aqueous conversion of [Ce(C10H13N2O8)(H2O)2] (distorted dodecahedral, doublet, ligand bound by 2 amine N and 4 carboxyl O, protonated at carboxyl O) to [Ce(C10H13N2O8)] (octahedral, doublet, ligand bound by 2 amine N and 4 carboxyl O, protonated at carboxyl O), balanced by liquid water; ligand, in any protonation state: ethylenediaminetetraacetate by PBE0-D3(BJ)/SMD//B3LYP-D4 with no outer waters (remark: not checked against measurements) → standard Gibbs free energy change at 25 °C 10.7 kJ mol⁻¹
the aqueous conversion of [Ni(C5H7O2)2(H2O)2] (octahedral, triplet, ligand bound by 4 carbonyl O) to [Ni(C5H7O2)2(H2O)] (square pyramidal, triplet, ligand bound by 4 carbonyl O), balanced by liquid water; ligand, in any protonation state: acetylacetonate by ωB97M-V/SMD//B3LYP-D4 with no outer waters (remark: not checked against measurements) → standard Gibbs free energy change at 25 °C 17.8 kJ mol⁻¹
aqueous conversion of [Sr(C4H4O6)(H2O)6] (dodecahedral, singlet, ligand bound by 2 carboxyl O, protonated at alcohol O ×2) to [Sr(C4H4O6)(H2O)5] (dodecahedral, singlet, ligand bound by 2 alcohol OH and 1 carboxyl O, protonated at coordinated alcohol O ×2), balanced by liquid water; ligand, in any protonation state: L-tartrate by PBE0-D3(BJ)/SMD//B3LYP-D4 with no outer waters (remark: not checked against measurements) → standard Gibbs free energy change at 25 °C -7.3 kJ mol⁻¹
aqueous conversion of [Hf(C6H12NO3)(OH)(H2O)2] (capped octahedral, singlet, ligand bound by 3 alcohol O and 1 amine N) to [Hf(C6H13NO3)(OH)2] (octahedral, singlet, ligand bound by 2 alcohol O, 1 alcohol OH and 1 amine N, protonated at coordinated alcohol O), balanced by liquid water; ligand, in any protonation state: triethanolamine by r²SCAN-D4/SMD//B3LYP-D4 with no outer waters (remark: not checked against measurements) → standard Gibbs free energy change at 25 °C 2.0 kJ mol⁻¹